{"formula": "monoclinic tellurium(IV) oxide (TeO₂)", "sg": "C2/c", "case": "vanadium incorporated on the tellurium sublattice, sublattice concentration 1/8", "observed": "undoped TeO2 (α, P41212): optical gap 3.75 eV", "xc": "HSE06 hybrid DFT", "computed width of the largest electronic gap close to E_F [eV]": 3.030, "computed energy separation between the highest filled and lowest empty states [eV]": 3.030, "total spin magnetic moment of the cell [μ_B]": 1, "maximum local spin moment [μ_B]": 0.982}
{"formula": "monoclinic CsMgInAs₂", "sg": "C2/m", "case": "neutral arsenic monovacancy (3-fold site), 30-atom simulation cell, with respect to the elemental phases", "xc": "DFT-LDA", "remark": "doubtful: it includes the strain energy of another functional's geometry", "formation energy [eV]": 1.57}
{"formula": "Sr2AgSbO6", "sg": "I4/m", "xc": "GGA-PBEsol", "Γ-point frequency of the computational cell's topmost phonon branch [1/cm]": 671.6}
{"formula": "tetragonal CaMgLa₂(110) surface", "sg": "P4/mmm", "case": "14.1 Å slab", "xc": "DFT-LDA", "workfunction [eV]": 3.05}
{"formula": "KNa2Ag3P2", "sg": "R-3m", "case": "neutral Na interstitial, 32-atom cell", "xc": "r2SCAN meta-GGA", "maximum host-atom displacement Δr_max [Å]": 0.909}
{"formula": "trigonal ScIn₂Ga₃N₆", "sg": "P3m1", "case": "germanium incorporated on the nitrogen sublattice (next to 3 Ga and 1 Sc), sublattice concentration 1/24", "xc": "AM05", "remark": "doubtful", "total spin magnetic moment of the cell [μ_B]": 0.020, "maximum local spin moment [μ_B]": 0.007}
{"formula": "triclinic ordered Li₃PTe₁.₅Se₂.₅", "sg": "P1", "xc": "BLYP", "mean atomic volume [A^3/atom]": 27.9}
{"formula": "cubic triiron silicide (Fe₃Si)", "sg": "Fm-3m", "case": "zirconium incorporated on the iron sublattice (next to 4 Fe and 4 Si), sublattice concentration 1/24", "xc": "GGA-PBEsol", "N(E) within ~0.4 eV of E_F [states/eV per atom]": 0.825, "spin polarization near E_F [%]": 13.21, "total spin magnetic moment of the cell [μ_B]": 36.17, "maximum local spin moment [μ_B]": 2.494}
{"formula": "monoclinic SrCaSCl₂", "sg": "P2/m", "xc": "DD-PBE0", "computed band-gap energy [eV]": 5.90}
{"formula": "NiPt", "case": "(001) surface slab, t ≈ 8 Å, outermost Ni atoms replaced with Co", "xc": "GAM", "total magnetic moment per atom [μ_B/atom]": 0.92}
{"formula": "SnGeSe4", "sg": "P1", "case": "Te substituting for Se (site 3 of 4), 1 in 24", "xc": "r2SCAN meta-GGA", "substitutional energy [eV]": 0.46}
{"formula": "orthorhombic IrCuZn₆", "sg": "Pmm2", "case": "gold incorporated on the copper sublattice, sublattice concentration 1/4", "xc": "r2SCAN meta-GGA", "unit-cell edge length a [Å]": 4.293, "cell length b [Å]": 5.319, "cell length c [Å]": 4.782, "⟨d_NN⟩ (dopant site, 12-fold coordination) [Å]": 2.734, "per-atom volume change ΔV/V_0 [%]": 1.520}
{"formula": "CoCrP2", "sg": "P21/m", "case": "(010) surface, 6.1 Å film", "xc": "DFT-LDA", "N(E) within ~0.2 eV of E_F [states/eV per atom]": 0.945, "spin polarization near E_F [%]": 8.22, "maximum local spin moment [μ_B]": 1.324}
{"formula": "orthorhombic SrAu₂SnSe₄(010) surface", "sg": "I222", "case": "11.8 Å slab", "xc": "SOGGA", "remark": "doubtful: it includes the strain energy of another functional's geometry", "specific surface energy [J/m²]": 0.37}
{"formula": "orthorhombic MoBiO₄", "sg": "Pnc2", "xc": "GGA-PBEsol", "total magnetic moment per atom [μ_B/atom]": 0.17}
{"formula": "tetragonal NiRh₂S₄", "sg": "I4₁/amd", "case": "bromine incorporated on the sulfur sublattice, sublattice concentration 1/16", "xc": "GGA-PBEsol", "substitutional energy [eV]": 0.63}
{"formula": "tetragonal V₄W₃", "sg": "I4/mmm", "xc": "HSE06 hybrid DFT", "N(E) within ~0.4 eV of E_F [states/eV per atom]": 0.844}
{"formula": "monoclinic ordered Mg₀.₇₅Zn₀.₂₅O", "sg": "Cm", "xc": "r2SCAN meta-GGA", "heat of formation [eV atom⁻¹]": -2.56}
{"formula": "orthorhombic ordered Cs₂PbCl₂I₀.₅Br₁.₅", "sg": "Amm2", "xc": "HSE06 hybrid DFT", "density ρ [g/cm^3]": 4.012, "average nearest-neighbor distance [Å]": 3.145, "unit-cell edge length a [Å]": 8.049, "cell length b [Å]": 8.051, "cell length c [Å]": 18.58, "average Br nearest-neighbor distance [Å]": 3.005}
{"formula": "orthorhombic YSc₆N₇", "sg": "Immm", "xc": "r²SCAN-L", "computed width of the largest electronic gap close to E_F [eV]": 0.225, "computed energy separation between the highest filled and lowest empty states [eV]": 0.225}
{"formula": "orthorhombic La₂NiSn₄(110) surface", "sg": "Amm2", "case": "4.8 Å slab", "xc": "HSE12s", "workfunction [eV]": 3.49}
{"formula": "orthorhombic ordered CdS₀.₄Te₀.₆(100) surface", "sg": "Imm2", "case": "6.6 Å slab", "xc": "HSE06 hybrid DFT", "VBM depth below vacuum [eV]": 6.02}
{"formula": "HfTiMoCo", "sg": "F-43m", "xc": "GGA-PBEsol", "elastic constant C44 [GPa]": 62.53, "isotropic Poisson ratio (VRH)": 0.311, "longitudinal wave velocity of the polycrystalline aggregate [km/s]": 5.190, "polycrystalline transverse sound velocity [km/s]": 2.716, "Debye temperature Θ_D from the average sound velocity [K]": 366.3}
{"formula": "monoclinic TiWPt₂Si₄", "sg": "P2/m", "xc": "GGA-PBEsol", "mean atomic volume [A^3/atom]": 14.5}
{"formula": "Rb2GeClBr3", "sg": "Immm", "xc": "vdW-DF2", "mean atomic volume [A^3/atom]": 37.7}
{"formula": "CaNi4Sb2", "sg": "P42/mnm", "xc": "r2SCAN meta-GGA", "heat of formation [eV atom⁻¹]": -0.32}
{"formula": "zinc blende indium monoarsenide", "case": "molybdenum incorporated on the indium sublattice, sublattice concentration 1/16", "xc": "r2SCAN meta-GGA", "unit-cell edge length a [Å]": 6.092, "⟨d_NN⟩ (dopant site, 4-fold coordination) [Å]": 2.451, "per-atom volume change ΔV/V_0 [%]": -0.695}
{"formula": "Ba3Ag3AuIn2", "sg": "Cm", "xc": "r2SCAN meta-GGA", "N(E) within ~0.4 eV of E_F [states/eV per atom]": 0.636, "mixing energy relative to Ba₃Au₄In₂ and Ba₃Ag₄In₂ in the C2/m structure [meV per atom]": -6.238}
{"formula": "trigonal Ba₃MgTaNbO₉", "sg": "P3m1", "case": "neutral barium monovacancy (site 2 of 3), 30-atom host supercell", "xc": "r2SCAN meta-GGA", "avg. 1NN radial relaxation around the defect (+ outward, − inward) [Å]": 0.029, "maximum host-atom displacement Δr_max [Å]": 0.094}
{"formula": "tetragonal La₂Zn₂In(100) surface", "sg": "P4/mbm", "case": "10.8 Å slab", "xc": "N12", "remark": "doubtful: it includes the strain energy of another functional's geometry", "specific surface energy [J/m²]": 1.03}
{"formula": "tetragonal ScNiCu(110) surface", "sg": "I4mm", "case": "11.3 Å slab", "xc": "HSE06 hybrid DFT", "N(E) within ~0.2 eV of E_F [states/eV per atom]": 0.450}
{"formula": "hexagonal MoSeTe", "sg": "P6₃mc", "case": "neutral selenium monovacancy, 24-atom host supercell", "xc": "r²SCAN+rVV10", "avg. 1NN radial relaxation around the defect (+ outward, − inward) [Å]": -0.041, "maximum host-atom displacement Δr_max [Å]": 0.049}